Calculated properties

Crystal  Theory  Si 2p XPS shift of the right-hand atom [eV]
F/Br-terminated Si surface made up of F-Si-Si-Br dimers  VASP (PBE, half hole)  0.64
Cl–Si(O)–Si–Br dimers  VASP (PBE, half hole)  0.57
surface made up of H₂N–Si–NH–Si–H dimers  VASP (PBE, half hole)  0.95
NC–Si–Si–CN surface dimer under +1% strain  VASP (PBE, initial state)  0.18
H–Si–S–Si–Br dimers at +2% strain  VASP (PBE, half hole)  1.18
H–Si(O)–S–Si–Cl dimers at +1.5% strain  Quantum ESPRESSO (PBE, equivalent core)  1.23
Si–Si dimer with H₂P– on the left atom and –F on the right under +0.5% applied strain  VASP (PBE, half hole)  1.11
Cl–Si(O)–NH–Si–Br dimer under +1% strain  VASP (PBE, half hole)  1.27
Si(O)–O–Si dimer capped with F (left) and NH₂ (right) at a strain of +1%  VASP (PBE, half hole)  1.37
H3C–Si(O)–Si–NH2 dimers at +0.72% strain  Quantum ESPRESSO (PBE, equivalent core)  0.46
+2% strained Br-Si-NH-Si-F dimer structure  r2SCAN ΔSCF with a full core hole  1.42
dimer configuration Cl-Si(O)(O)-Si-Br  VASP (PBE, half hole)  0.88
CH₃-functionalized Si surface made up of H-Si-Si-CH₃ dimers  VASP (PBE, initial state)  0.07
Si dimer terminated by Cl on the left atom and H on the right at a strain of +1.5%  r2SCAN ΔSCF with a full core hole  0.15
F–Si(O)–Si–SH dimers  VASP (PBE, half hole)  0.37
Cl–Si–Si–Cl dimers  Quantum ESPRESSO (PBE, equivalent core)  0.72
surface with H₂P–Si(O)–Si–F dimers under −0.3% strain  VASP (PBE, half hole)  0.94
HS–Si–Si(NH)–CH₃ dimer structure (applied strain: +1.5%)  VASP (PBE, half hole)  0.31